Task: estimate the DFT (r2SCAN) result for C_i in hexagonal B2Zr [P6/mmm] (most stable site, C next to 2 B).
Answer: d_min(C-B) 1.39 Å and distance from C to the nearest ideal B lattice site 0.91 Å